La2MnP2F2 (space group P-4m2)
functional: r²SCAN linear response
spin-wave velocity (linear response): 18.1 km/s

PbOs2O6 (space group R-3m)
functional: r²SCAN linear response
spin-wave velocity (linear response): 150.0 km/s